Simulation summary

r2SCAN gives a (3 1 2̄)-oriented Ti₅Ru surface (C2/m, no. 12) a work function of 4.37 eV.
r2SCAN predicts that a (0 2 1)-oriented MoPt₃ surface (Pmmn, no. 59) has a work function of 5.24 eV.